compound; case; method; Tm spin moment [μ_B]
NaCl-type TmTe; 4f states included as valence states; r²SCAN+U; 1.01